Simulation summary

1. a single Ti adatom on α-cristobalite SiO2(101) with 4.9 single silanols per nm², unreacted with the surface: HSE06+D3(BJ)//r²SCAN+rVV10 (remark: the same calculation in r2SCAN+rVV10 missed its lab check) adsorption energy relative to the isolated gas-phase atom (positive = exothermic) 1.00 eV